Relaxed structures from a DFT study of the ligand transfer F* + Hacac → acac* + HF, which hands acac to a top Al atom (originally bonded to 2 O and 2 F) on fluorinated α-Al2O3(0001), with 10.2 F per nm²

They can include metastable forms and reference structures, such as a clean host or a free molecule. Learned potentials proposed many of the starting structures, and made any amorphous part.

A slab (Al56C5F28H8O72), relaxed in r2SCAN+rVV10 with the first 42 atoms held:
169
Lattice="12.5758 0 0 -6.2879 10.891 0 0 0 27.5" pbc="T T F"
F 8.126 1.446 6.001
F 3.639 3.002 6.001
F -0.848 4.56 6
F 7.23 6.113 6.001
F 2.74 7.672 6
F -1.755 9.225 6
F 6.331 10.783 6
Al 0.031 0.167 7.603
Al 8.114 1.724 7.604
Al 3.624 3.28 7.603
Al -0.867 4.836 7.604
Al 7.217 6.391 7.604
Al 2.726 7.947 7.604
Al -1.766 9.503 7.603
F 8.436 0.029 8.319
F 3.944 1.584 8.319
F -0.547 3.14 8.318
F 7.538 4.697 8.318
F 3.046 6.253 8.318
F -1.445 7.808 8.318
F 6.639 9.364 8.318
O 11.106 0.622 8.385
O 1.325 1.072 8.357
O 6.614 2.178 8.385
O 9.409 2.628 8.357
O 2.123 3.734 8.385
O 4.918 4.184 8.357
O -2.368 5.29 8.385
O 0.427 5.74 8.357
O 5.716 6.846 8.385
O -4.065 7.295 8.357
O 1.225 8.402 8.385
O 4.02 8.852 8.357
O -3.267 9.957 8.384
O -0.472 10.407 8.357
Al 5.508 1.033 9.221
Al 1.017 2.589 9.221
Al 9.102 4.145 9.221
Al 4.61 5.701 9.221
Al 0.118 7.257 9.221
Al -4.372 8.813 9.221
Al 3.712 10.369 9.221
Al 2.665 0.471 9.542
Al 10.746 2.027 9.544
Al 6.257 3.583 9.543
Al 1.763 5.136 9.542
Al -2.728 6.691 9.545
Al 5.36 8.249 9.54
Al 0.864 9.805 9.544
O 4.292 0.106 10.467
O 6.816 0.522 10.488
O 9.608 0.897 10.474
O -0.203 1.663 10.473
O 2.321 2.084 10.485
O 5.122 2.455 10.462
O 7.883 3.221 10.465
O 10.409 3.632 10.486
O 0.625 4.01 10.47
O 3.387 4.784 10.457
O 5.917 5.201 10.48
O 8.714 5.566 10.469
O -1.1 6.333 10.469
O 1.422 6.749 10.489
O 4.222 7.13 10.468
O 6.982 7.894 10.464
O -3.066 8.308 10.483
O -0.269 8.678 10.471
O 2.493 9.443 10.473
O 5.015 9.861 10.491
O -4.761 10.237 10.468
Al 0.016 0.009 11.292
Al 8.094 1.572 11.297
Al 3.613 3.13 11.291
Al -0.89 4.676 11.301
Al 7.204 6.234 11.301
Al 2.708 7.785 11.29
Al -1.781 9.34 11.293
Al 5.375 1.032 11.824
Al 0.892 2.586 11.819
Al 8.957 4.141 11.834
Al 4.49 5.702 11.812
Al -0.022 7.248 11.827
Al -4.501 8.809 11.814
Al 3.575 10.366 11.817
O 11.155 0.506 12.638
O 3.859 1.696 12.623
O 6.672 2.063 12.621
O 9.185 2.482 12.65
O 2.173 3.623 12.631
O 4.691 4.064 12.617
O 7.441 4.796 12.647
O -2.309 5.166 12.626
O 2.975 6.367 12.644
O 5.769 6.741 12.633
O 8.287 7.166 12.629
O 1.276 8.292 12.636
O -3.219 9.851 12.628
O 8.348 0.125 12.67
O 1.107 0.929 12.658
O -0.62 3.243 12.665
O 0.208 5.591 12.654
O -1.535 7.907 12.657
O 3.802 8.716 12.669
O 6.563 9.476 12.657
O -0.691 10.261 12.657
Al 2.76 0.58 13.575
Al 10.808 2.125 13.565
Al 6.302 3.673 13.623
Al 1.841 5.228 13.56
Al -2.689 6.765 13.611
Al 5.442 8.335 13.573
Al 0.919 9.896 13.587
Al 12.482 0.006 13.883
Al 7.92 1.563 13.889
Al 3.519 3.115 13.886
Al -1.03 4.664 13.902
Al 7.105 6.217 13.898
Al 2.59 7.773 13.879
Al -1.918 9.333 13.878
F 5.094 2.653 14.641
F 9.548 1.001 14.731
O 2.388 1.978 14.73
O 5.976 5.11 14.749
F 8.676 5.743 14.686
O 1.493 6.632 14.724
O -3.005 8.207 14.749
O 6.869 0.401 14.797
O -0.423 1.505 14.779
O 7.685 3.066 14.796
O 10.468 3.507 14.771
F 0.548 4.116 14.828
O 3.17 4.631 14.759
O -1.308 6.182 14.77
F 4.149 7.235 14.817
O 6.77 7.748 14.766
F -0.322 8.759 14.78
O 2.275 9.275 14.797
O 5.086 9.751 14.761
F -4.84 10.342 14.826
O -2.212 10.854 14.758
Al 3.566 10.233 15.418
Al 0.884 2.429 15.482
Al 4.467 5.532 15.498
Al -0.008 7.078 15.49
Al -4.509 8.646 15.505
Al 9.005 3.755 15.723
Al 5.391 0.567 15.773
O 5.059 1.877 16.942
H 9.481 1.351 17.021
F 9.231 2.308 17.003
F 8.857 4.783 17.003
O -0.839 10.156 17.027
F 3.48 10.848 16.994
F 0.906 2.635 17.113
F 4.416 5.789 17.118
F 0.073 7.204 17.121
F -4.483 8.928 17.123
C 4.513 1.731 18.111
H 3.123 3.304 18.22
C -1.431 10.198 18.175
H -2.203 8.244 18.32
H 4.763 3.778 18.62
C 4.369 0.495 18.726
C 4.029 2.982 18.745
C -1.568 8.915 18.905
H -0.597 8.425 18.979
H 3.886 0.453 19.69
H 3.786 2.84 19.795
H -2.009 9.057 19.888

A slab (Al56C5F28H8O72), relaxed in r2SCAN+rVV10 with the first 42 atoms held:
169
Lattice="12.5758 0 0 -6.2879 10.891 0 0 0 27.5" pbc="T T F"
F 8.126 1.446 6.001
F 3.639 3.002 6.001
F -0.848 4.56 6
F 7.23 6.113 6.001
F 2.74 7.672 6
F -1.755 9.225 6
F 6.331 10.783 6
Al 0.031 0.167 7.603
Al 8.114 1.724 7.604
Al 3.624 3.28 7.603
Al -0.867 4.836 7.604
Al 7.217 6.391 7.604
Al 2.726 7.947 7.604
Al -1.766 9.503 7.603
F 8.436 0.029 8.319
F 3.944 1.584 8.319
F -0.547 3.14 8.318
F 7.538 4.697 8.318
F 3.046 6.253 8.318
F -1.445 7.808 8.318
F 6.639 9.364 8.318
O 11.106 0.622 8.385
O 1.325 1.072 8.357
O 6.614 2.178 8.385
O 9.409 2.628 8.357
O 2.123 3.734 8.385
O 4.918 4.184 8.357
O -2.368 5.29 8.385
O 0.427 5.74 8.357
O 5.716 6.846 8.385
O -4.065 7.295 8.357
O 1.225 8.402 8.385
O 4.02 8.852 8.357
O -3.267 9.957 8.384
O -0.472 10.407 8.357
Al 5.508 1.033 9.221
Al 1.017 2.589 9.221
Al 9.102 4.145 9.221
Al 4.61 5.701 9.221
Al 0.118 7.257 9.221
Al -4.372 8.813 9.221
Al 3.712 10.369 9.221
Al 2.666 0.474 9.54
Al 10.746 2.027 9.544
Al 6.254 3.58 9.545
Al 1.765 5.137 9.543
Al -2.726 6.691 9.541
Al 5.357 8.248 9.542
Al 0.867 9.806 9.542
O 4.291 0.105 10.468
O 6.816 0.521 10.488
O 9.609 0.899 10.473
O -0.203 1.664 10.465
O 2.323 2.081 10.484
O 5.118 2.454 10.465
O 7.885 3.224 10.467
O 10.406 3.638 10.486
O 0.628 4.011 10.466
O 3.388 4.784 10.46
O 5.917 5.197 10.482
O 8.713 5.57 10.471
O -1.104 6.336 10.463
O 1.424 6.753 10.485
O 4.221 7.127 10.472
O 6.985 7.887 10.471
O -3.069 8.304 10.491
O -0.27 8.68 10.467
O 2.494 9.445 10.472
O 5.018 9.863 10.49
O -4.759 10.233 10.466
Al 0.02 0.014 11.281
Al 8.094 1.57 11.303
Al 3.606 3.128 11.303
Al -0.883 4.677 11.295
Al 7.199 6.225 11.293
Al 2.706 7.787 11.297
Al -1.779 9.345 11.289
Al 5.38 1.033 11.826
Al 0.892 2.589 11.827
Al 8.966 4.135 11.826
Al 4.467 5.7 11.821
Al -0.009 7.252 11.816
Al -4.503 8.808 11.812
Al 3.574 10.369 11.82
O 11.147 0.519 12.638
O 1.101 0.927 12.645
O 3.863 1.686 12.636
O 6.681 2.066 12.608
O -0.63 3.243 12.639
O 2.187 3.614 12.626
O 4.694 4.06 12.621
O -2.32 5.172 12.633
O 0.201 5.607 12.631
O 5.763 6.743 12.636
O -1.525 7.916 12.65
O 1.271 8.298 12.632
O 6.558 9.468 12.648
O -3.216 9.842 12.636
O 8.358 0.136 12.668
O 9.193 2.484 12.66
O 7.453 4.803 12.66
O 2.958 6.36 12.662
O 8.291 7.156 12.665
O 3.798 8.712 12.657
O -0.693 10.262 12.657
Al 2.755 0.576 13.574
Al 10.823 2.136 13.588
Al 6.288 3.66 13.601
Al 1.81 5.203 13.611
Al -2.647 6.775 13.565
Al 5.417 8.348 13.568
Al 0.932 9.911 13.592
Al 12.452 0.02 13.861
Al 7.946 1.564 13.898
Al 3.497 3.105 13.909
Al -0.979 4.66 13.894
Al 7.072 6.216 13.882
Al 2.573 7.775 13.885
Al -1.896 9.337 13.879
F 5.098 2.631 14.642
O 10.47 3.531 14.745
F 0.585 4.172 14.693
O 5.975 5.103 14.747
O 1.48 6.648 14.748
O 5.083 9.755 14.742
F -4.824 10.338 14.727
O 6.846 0.431 14.757
F 9.532 1.009 14.829
O -0.407 1.509 14.795
O 2.385 1.954 14.75
O 7.673 3.081 14.769
O 3.181 4.629 14.769
F 8.64 5.682 14.821
O -1.327 6.181 14.756
F 4.149 7.237 14.821
O 6.766 7.735 14.784
O -2.999 8.186 14.754
F -0.338 8.761 14.797
O 2.275 9.293 14.77
O -2.218 10.823 14.795
Al -4.512 8.68 15.413
Al 8.964 3.986 15.499
Al 4.466 5.532 15.503
Al -0.029 7.071 15.502
Al 3.567 10.211 15.494
Al 0.933 2.219 15.7
Al 5.384 0.631 15.757
O 4.767 1.871 16.898
F 1.181 0.763 16.992
F 0.851 3.223 17.008
F -4.581 9.295 16.99
H -4.888 10.691 17.012
F 8.916 4.214 17.121
F 4.481 5.783 17.126
F -0.083 7.239 17.13
O -0.47 10.353 17.067
F 3.557 10.431 17.119
C 4.603 1.785 18.181
C -0.598 10.491 18.342
H 2.914 3.041 18.36
H 4.444 3.861 18.568
C 3.909 2.937 18.806
C 5.055 0.701 18.923
H 1.015 9.251 18.891
H -0.538 8.472 18.971
C -0.025 9.411 19.183
H 3.817 2.826 19.883
H 4.94 0.725 19.995
H -0.088 9.646 20.242
